Simulation summary

With DFT-PBE, we obtain for a two-dimensional crystal of Sn₃SSe₅ (remark: doubtful) an ionisation energy of 5.95 eV.
Calculations on a two-dimensional crystal of black arsenic (number of layers: 1) with DFT (LDA) yield an ionisation energy of 4.36 eV.
With DFT (LDA), we obtain for the (11-20) surface of ScTlS2 (space group P63/mmc) (3.7 Å film) an ionisation energy of 5.96 eV.
With HSE06@PBE, we obtain for the (010) surface of AlGa₃N₂P₂ (space group Cm) (3.5 Å thick film) an ionisation energy of 6.42 eV.
With DFT-HSE06, we obtain for a sheet of ScInSe3 (space group P3m1) (1 layer) (remark: doubtful) an ionisation energy of 5.22 eV.
With RPBE, we obtain for the (110) surface of PtHfS₂Se₂ (space group Imm2) (5.3 Å thick film) an ionisation energy of 5.51 eV.
With DFT-PBE, we obtain for the (010) surface of ZrSc₂CaO₆ (space group P2₁/c) (5.1 Å thick film) an ionisation energy of 5.16 eV.
Calculations on the (100) surface of zirconium dioxide (space group P4₂/nmc) (7.2 Å thick film) with PBE0@PBE yield an ionisation energy of 7.61 eV.
With vdW-DF, we obtain for the (010) surface of Ta2O5 (space group Cmmm) (19.5 Å film) an ionisation energy of 5.57 eV.
With DFT-PBE, we obtain for the (110) surface of NaAgO (space group F-43m) (8.1 Å film) an ionisation energy of 3.50 eV.
With DFT (LDA), we obtain for a two-dimensional crystal of PtSnSe₄ (space group C2/m) (2-layer stack) an ionisation energy of 5.55 eV.
Calculations on the (112̄0) surface of Ga₃P₂As (space group P3m1) (3.9 Å thick film) with DFT-PBEsol yield an ionisation energy of 5.45 eV.
With r²SCAN+D3(BJ), we obtain for the (101̄0) surface of Ga₃PAs₂ (space group P6₃mc) (10.2 Å thick film) an ionisation energy of 5.18 eV.
With PBE+D4, we obtain for the (010) surface of ZnMg₂O₃ (space group Immm) (8.6 Å thick film) an ionisation energy of 5.03 eV.
Calculations on the (110) surface of boron nitride (space group F4̄3m) (7.7 Å thick film) with DFT-r2SCAN yield an ionisation energy of 6.81 eV.
Calculations on the (100) surface of AlGa₂SbAs₂ (space group Imm2) (8.3 Å thick film) with HSE06@PBE yield an ionisation energy of 5.10 eV.